Q: What does RPBE give for a single Mo adatom on Co(0001) under 3% of biaxial tension (remark: functionals disagree on its spin)?
A: The nearest Co neighbor distance in the transition-state geometry of the most favorable hop is 2.21 Å, the saddle-point height over the outermost atom of the clean surface, lowest-energy hopping path is 1.60 Å, the net Bader charge at the saddle point of the lowest-energy hopping path is 0.35 e and the abs(ms) of the adatom from Hirshfeld partitioning, saddle point of the lowest-barrier hop is 1.23 μ_B.